First-principles data

[HSE06 hybrid DFT] Co1 Cu1 F5 (space group Immm): sizes of the largest moments within atomic spheres (Co) = 3.05 μB, sizes of the largest moments within atomic spheres (Cu) = 0.82 μB, sizes of the largest moments within atomic spheres (F) = 0.20 μB
[HSE06 hybrid DFT] Cl7 Fr3 Mn2 (space group I4/mmm): computed band gap = 5.29 eV